Simulation summary

Calculations on a surface Al atom (bonded to 6 Ru and 3 Al, and to F of the adsorbate; level with the adsorbate-free surface's top heavy atom) beside reacted ClF3 (split into Cl (on Al and Ru), F (on Al and Ru) and 2 × F (on Al)) on bare RuAl(110) (coverage 1.00 per nm²) with r2SCAN on r2SCAN+rVV10 geometries (remark: other products may be lower) yield a ground-state Bader charge of Al of 1.99 e and a net Bader charge of the core-ionized aluminum atom, core-hole charge included of 0.85 e.

Calculations on surface-bound WCl₂ on silicon-terminated tetragonal WSi₂(112) with r2SCAN+rVV10//rev-vdW-DF2 (remark: the same calculation in rev-vdW-DF2 missed its lab check) yield a ΔEf (vs. W(s), HCl(g), H₂(g)) of -2.42 eV.

With r2SCAN on HSE06 geometries, we obtain for carbon in an interstitial position in zinc-blende SiGe (F-43m, no. 216) (an ordered alloy, charge -1, spin 1/2, about Cs symmetry, nucleus: Si with 4 Ge at 2.38 to 2.40 Å, 5.74 Å from the atom with the most spin, mean of 4 alike) a local spin population from Voronoi analysis of 0.015 electrons.

With HSE06, we obtain for an osmium-on-silicon substitution in 4H-SiC (quasi-cubic (k) Si site, total magnetic moment 1 μB for q = +1 and 0 μB for q = 0, metastable configuration for q = 0) a charge-state transition level (+1/0) referenced to the VBM of 1.11 eV and a charge-state transition level (+1/0) under the CBM of 2.03 eV.

Calculations on chlorine impurity at the Σ5 (310)[001] symmetric tilt boundary in fcc iridium (substitutional at Ir site, 4.28 solute atoms/nm²) with LAK + Landauer transport (remark: the same calculation in r2SCAN missed its lab check on pure metals' clean boundaries; the solute changed the boundary's structure; the functionals differ widely on the added resistance; may not be converged) yield an increase in resistance-area product over the clean boundary of 0.153 fΩ m², a RA product of 0.972 fΩ m², an average electron reflection coefficient of 66.2 % and a ballistic Landauer conductance per unit area of 0.6809 ×10¹⁵ S/m².

Calculations on a chromium-on-zinc substitution in rhombohedral ZnInGaO₄ (R3m, no. 160) with DD-RSH-CAM (remark: a charge may not be stable; the carriers may be the host's own; a further charge may be stable; this method missed its lab check) yield a most positive thermodynamically stable charge state of 4 e.

With scalar-relativistic r2SCAN, we obtain for the H + Os system (two neutral atoms in free space) (spin-polarized (unrestricted), lowest state found) a net unpaired electron count at an internuclear distance of 0.7 Å of 3, a net unpaired electron count at an internuclear distance of 0.8 Å of 3, a net unpaired electron count at an internuclear distance of 0.9 Å of 3, a net unpaired electron count at an internuclear distance of 1 Å of 3, a net unpaired electron count at an internuclear distance of 1.1 Å of 3 and a net unpaired electron count at an internuclear distance of 1.2 Å of 3.

With transition-state theory on ωB97M-V//r2SCAN+rVV10, we obtain for the reaction O-H* + Si2Cl6 → O-SiCl3* + SiHCl3 on methyl-functionalized amorphous SiO₂ (model of SiOCH) with 2.8 Si-CH₃/nm² and 1.4 OH/nm² (1.45 nm² supercell, gas pressure 10 Pa) (remark: r2SCAN+rVV10 missed its lab check on sticking probabilities; one patch of a glass that a learned potential made; the slab may have a lower form; with estimated vibrations) a common logarithm of the forward reaction rate coefficient (per second, from the adsorbed state) at 250 °C of -3.8.

With r²SCAN, we obtain for an In atom (bonded to 6 O; to 5 O without the defect; 2.84 Å from the defect) at an O vacancy holding one H (charge -1; as H on metal; the missing O was bonded to 4 In; nearest metals In at 1.8 Å, In at 2.0 Å, In at 2.6 Å, In at 2.8 Å and In at 3.4 Å) in a-InGaZnO (In:Ga:Zn = 4:1:1) (remark: not checked against measurements; a learned potential made the glass; it may ionize in a larger cell; metals trap two of the electrons, and in HSE06 such forms are almost never as stable as charge +1; without the cell's charged background, about 0.2 eV higher per unit of positive charge; with the core hole its sign may differ) an initial-state ΔBE(In 1s) vs. the In mean in the defect-free film of 0.40 eV and an initial-state indium 1s core-electron binding energy minus that of the same atom without the defect of 0.43 eV.

With HSE06-D3(BJ)//r2SCAN+rVV10, we obtain for the etch step (*N)2(*NH)Si(NH2) + H2O(g) → (*N)2(*NH)Si(OH) + NH3(g) (H2O replacing NH2) on NH₂/NH-terminated a-Si₃N₄ (4.3 NH₂ nm⁻², 4.3 NH nm⁻²) (at the silicon atom originally bound to nitrogen at 1.71, 1.71, 1.81 and 1.85 Å, with the 1.71 Å bond being cleaved, 1.16 nm² slab model) (remark: r2SCAN+rVV10 missed its lab check on barriers; its edge-sharing tetrahedra may be unusually reactive; one patch of a glass that a learned potential made; one site of one small amorphous model; other bonds change too; the surface is metastable, as it has a lower form) an E(TS) − E(adsorbed reactants) of 1.41 eV, a ΔETS vs. isolated reactants of 0.99 eV and a ΔE‡_rev (from an intermediate) of 2.30 eV.

Calculations on the reaction HfCp(NMe2)3 → Hf(C5H5)(NMe2)2* + NMe2* (HfCp(NMe2)3 = (cyclopentadienyl)tris(dimethylamido)hafnium) at a full inhibitor layer of 3-hexyne (bound by hexyne → C6H9* + ½ H2; 3.2 per nm²) on Ru (0001), bare (1.57 nm² supercell, gas pressure 10 Pa) with transition-state theory on optB88-vdW//r2SCAN+rVV10 (remark: not checked against measurements; from a constrained structure, not a true saddle; the inhibitors move aside, over an unknown barrier; with estimated vibrations) yield a common logarithm of the forward reaction rate coefficient (per second, from the adsorbed state) at 250 °C of -26.8.

With r²SCAN, we obtain for Se on O's site in monoclinic HfO2 (P21/c) (on the O site with 4 Hf neighbours at a mean 2.20 Å, net spin 1 μB at charge +5 and 0 μB at charge +4) (remark: it has rearranged away from the named sites; one charge is never the lowest (negative U); an unsure charge correction; one charge would lose its carrier to a band; such values missed their lab check) an effective phonon energy at charge +5, +5/+4 configuration coordinate of 24 meV, a structural relaxation energy of the q = +4 state from the atomic positions of the q = +5 state of 0.78 eV, a Huang–Rhys factor S for relaxation in charge state +4 from the geometry of charge state +5 of 21, an effective phonon energy at charge +4, +5/+4 configuration coordinate of 28 meV and a photoluminescence linewidth at 0 K for recombination of a conduction-band electron with the defect in charge state +5 of 0.47 eV.

With HSE06 on r2SCAN geometries, we obtain for an In atom (bonded to 6 O at 2.11 to 2.48 Å) in a-InGaZnO (In:Ga:Zn = 1:1:2) (quenched sample no. 6, free of defects) (remark: such values missed their lab check, which had only other elements; a learned potential made the glass) a ¹¹⁵In nuclear quadrupole coupling constant (C_Q) of 207 MHz.

Calculations on the etch step CH3F(g) → CH3 (on 1 N) + F (on 1 Ga) (CH3F breaking its C-F bond) on clean GaN(10-10) (0.99 nm² supercell) with transition-state theory on r2SCAN+rVV10 (remark: not checked against measurements) yield a decadic logarithm of the barrier-crossing frequency per vacant site in s⁻¹ from the gas at 1 Torr and 250 °C of -3.0, a decadic logarithm of the barrier-crossing frequency per vacant site in s⁻¹ from the gas at 1 Torr and 600 °C of -0.5, a log10 of the rate constant in s⁻¹ for reaction from the adsorbed state at 25 °C of -7.9, a log10 of the rate constant in s⁻¹ for reaction from the adsorbed state at 250 °C of 0.9 and a log10 of the rate constant in s⁻¹ for reaction from the adsorbed state at 600 °C of 5.6.

With r2SCAN+rVV10, we obtain for the etch step (*Si)2(*SiCl)Si• + CF4(g) → (*Si)2(*SiCl)SiF + CF3(g) (the dangling bond taking F from CF4) on Si(100)-(2×1), with one Cl on each dimer atom (1.18 nm² cell) (remark: this method missed its lab check on barriers; semilocal DFT tends to lower or remove radicals' barriers) an E(TS) − E(adsorbed reactants) of 1.13 eV, a ΔETS vs. isolated reactants of 0.96 eV, an energy barrier for the back reaction from the adsorbed product complex of 1.39 eV and a max(E_later − E_earlier) over all pairs of states on the reaction pathway, desorption included of 1.13 eV.

With unimolecular rate theory on ωB97M-V//PBE0-D3(BJ), we obtain for gaseous CH2CHOH (10 Pa diluted in 100 Pa N₂) (remark: this method missed its lab check on main-group rates; faster routes may be missing) a log10 of the total rate of unimolecular breakdown in one step, in s⁻¹, at 100 °C of -32.0, a log10 of the total rate of unimolecular breakdown in one step, in s⁻¹, at 200 °C of -22.2, a log10 of the total rate of unimolecular breakdown in one step, in s⁻¹, at 300 °C of -15.8, a log10 of the total rate of unimolecular breakdown in one step, in s⁻¹, at 400 °C of -11.3 and a temperature where the summed rate of all one-step unimolecular decomposition channels equals 0.01 s⁻¹ of 790 °C.

Calculations on N_O with added H near the a-Al₂O₃/a-InGaZnO₄ interface (depth in a-InGaZnO₄ = 2.7 Å, relative to interface 2) with r²SCAN (remark: one site in one model; shallow levels aren't counted; includes a wider rearrangement of the stack; its depth differs with its charge) yield a stable charge state q at EF = EV (amorphous InGaZnO₄) of 4 e and a q at EF = E_CBM of amorphous InGaZnO₄ of 0.00 e.

Calculations on the B + Ag system (two neutral atoms in free space) (lowest electronic state found, relative to the separated-atom limit) with scalar-relativistic Hartree-Fock (remark: not checked against measurements) yield an interatomic potential at 0.9 Å of 59.13 eV, an interatomic potential at 1 Å of 35.97 eV, an interatomic potential at 1.1 Å of 22.46 eV, an interatomic potential at 1.2 Å of 14.30 eV, an interatomic potential at 1.3 Å of 9.198 eV and an interatomic potential at 1.4 Å of 5.901 eV.

With r2SCAN+rVV10, we obtain for polar orthorhombic (Pca21) Hf0.5Zr0.5O2 (clamped to the polar phase's (111) plane at -3% biaxial strain, in its own lowest orientation, one quasi-random Hf16Zr16O64 cell) an average Bader charge per Hf atom of 2.72 e, an average Bader charge per Zr atom of 2.69 e and an average Bader charge per O atom of -1.35 e.

With r2SCAN+rVV10, we obtain for the reaction MoO2Cl2 → MoO2Cl* + Cl* at a full inhibitor layer of ethanethiol (bound by EtSH → C2H5S* + ½ H2; 5.0 per nm²), less one molecule per cell, on bare TiN(100) (1.78 nm² cell) (remark: not checked against measurements; from a constrained structure, not a true saddle; its electronic state is in doubt; the inhibitors move aside, over an unknown barrier) an ETS − EIS, with the adsorbed state as initial state (IS) of 0.80 eV.

With r²SCAN, we obtain for a silver-on-titanium substitution in tetragonal Ti₂N (P4₂/mnm, no. 136) (remark: not checked against measurements) a solution energy of Ag relative to bulk Ag and bulk Ti of 4.25 eV.

Calculations on the wet-etch step in which F⁻(aq) cleaves the B-O bond of B(OH)₂-OSi(OH)₃ (model cluster for borosilicate glass) (microsolvated by 3 extra waters, 1 mol/L etchant, associative route) with PBE0-D3(BJ)/SMD//B3LYP-D4 (remark: this method missed its lab check) yield a Gibbs free energy of association of the separated reactants into the reactant complex at 25 °C of 1.6 kJ/mol, an activation free energy from the separated reactants to the first transition state (B–F bond formation) at 25 °C of 30.5 kJ/mol, a ΔGIM relative to the sum of the isolated reactants (adduct intermediate, T = 25 °C) of -0.2 kJ/mol, a G_rel(TS2) at 25 °C (B–O bond rupture, isolated reactants = 0) of 64.9 kJ/mol and a relative free energy of the product complex (PC) at 25 °C, with the sum of the isolated reactants set to zero of 6.6 kJ/mol.

Calculations on a phosphorus-on-oxygen substitution in corundum (Al₂O₃) (M_tot = 0 μ_B at q = +7, M_tot = 1 μ_B at q = +6) with HISS (remark: it has rearranged away from the named sites; one charge is never the lowest (negative U); the same atoms are lower as another defect; an unsure charge correction; such values missed their lab check) yield a photoluminescence linewidth at 0 K for recombination of a conduction-band electron with the defect in charge state +7 of 0.73 eV and a photoluminescence linewidth at 0 K for recombination of a valence-band hole with the defect in charge state +6 of 0.82 eV.

With r2SCAN+rVV10//rev-vdW-DF2, we obtain for the dissociation of adsorbed SiI₂OH into adsorbed SiI₂ and OH on the Si-terminated Mo₃Si(110) surface (remark: not checked against measurements) a ΔrE for separately adsorbed species of 0.54 eV.

Calculations on the reaction O-ZnEt* + OH → O-Zn(OH)* + Et (ligand's substitution by a radical; following O-H* + ZnEt2 → O-ZnEt* + C2H6; the grafted Zn is bonded to one O and one OH of the surface) on hydroxylated wurtzite ZnO(0001) surface with a bridging OH density of 5.6 nm⁻² (surface cell area 1.08 nm²) with RPBE//r2SCAN+rVV10 (remark: not checked against measurements; the polar slab has an unscreened field) yield a net reaction energy including product desorption, from separated reactants to separated products of -1.56 eV.

Calculations on interstitial H next to interstitial H in HfSiO4 (I41/amd) (charge -1, spin 1/2, about C2 symmetry, nucleus: O with 1 Si at 1.63 Å and 2 Hf at 2.16 to 2.22 Å, 2.4 Å from the atom with the most spin, mean of 2 alike) with DD-PBE0 on HSE06 geometries (remark: this charge is never the stable one) yield an isotropic ¹⁷O hyperfine constant A_iso of -22.6 MHz, an A_dip(¹⁷O) (A∥ = A_iso + 2A_dip) of -3.74 MHz, a ¹⁷O quadrupole coupling constant of -2.95 MHz and a local spin population from Voronoi analysis of 0.024 electrons.

With r²SCAN, we obtain for a Ga atom (bonded to 4 O; 3.52 Å from the defect) at interstitial H (charge +1; as a hydroxyl; nearest metals Ga at 2.4 Å, Ga at 2.5 Å, Ga at 2.6 Å, Ga at 2.6 Å and Ga at 2.7 Å) in amorphous Ga2O3 (remark: such values missed their lab check; a learned potential made the glass) a ⁷¹Ga quadrupole coupling constant (C_Q) of -14.3 MHz and an EFG asymmetry parameter η of 0.06.

With harmonic transition-state theory on rev-vdW-DF2, we obtain for the elementary step CH₃CH(CH₃)NC(CH₃)NC(CH)CH₃* → CH₃CH(CH₃)NC(CH₃)N* + CH₃CCH* on CoSi(100) with mixed Co/Si termination (remark: this method missed its lab check on barriers) a log10(kf/s⁻¹) at 200 °C of 8.5, a log10(kf/s⁻¹) at 300 °C of 9.4, a log10(kf/s⁻¹) at 400 °C of 10.1 and a log10 of the reverse rate coefficient in s⁻¹ per surface site at 300 °C, for unit coverages of the reacting species of 7.6.

Calculations on O⁺ fragment ion production via e⁻ + HCOOH → HOCH + O⁺ + 2e⁻ in the gas phase (parent molecule: formic acid) with B2GP-PLYP-D3(BJ)//ωB97X-D3(BJ) (remark: this method's mean absolute error is over its lab check's limit) yield a reaction threshold energy from thermochemistry at 0 K of 21.19 eV.

With rev-vdW-DF2, we obtain for the SiH₂F/Mo(111) adsorption system a net charge of the adsorbed species by Bader analysis of -0.78 e, a work-function difference between the surface with and without the adsorbate, one adsorbate per 1.2 nm² of 0.18 eV and a highest adsorbate normal-mode frequency (harmonic approximation) of 1414 cm-1.

Calculations on the second intermediate in the aqueous cleavage of the Ga-O bond of [Ga(OH)3-OSi(OH)3]⁻ (a cluster model of a silicate of Ga) by HF (3 further explicit waters, etchant at 1 mol/L, a path on which the metal first binds the new group; at this point: with the bond whole and a new group other than water on the metal) with B3LYP-D4/C-PCM yield a length of the Ga–O bond to the leaving group of 2.280 Å, a Ga–F bond distance (new bond) of 1.895 Å and a new bond–leaving group bond angle of 180 °.

Calculations on CrB-type ScSi (structure optimized with r2SCAN, axes chosen so that b > a > c) with PBEsol yield a ballistic-limit conductance per cross-sectional area, current crossing the (111) plane of 0.616 ×10¹⁵ S/m².